First-principles data

According to r2SCAN0+SOC, NaLaLi₂Cl₆ (R3) has a volume of 23.8 Å³/atom.